First-principles data

Q: What does HSE give for an interstitial H atom near the interface of a GeO2 layer on Ge(001) (host a-GeO2, depth from interface 1: 1.7 Å, bonded neighbors: 1 O at q = +1, 1 H at q = -1) (remark: one site in one model; one charge is only metastable; the H stays a proton, with its electrons on the stack's own atoms; this method missed its lab check)?
A: The vertical trap level E_T − E_V(Ge) for charge 0 → +1 is 0.23 eV, the relaxation energy after the vertical transition from charge 0 to +1 is 0.50 eV and the mass-weighted distortion ΔQ (+1/0) is 6.5 amu^½ Å.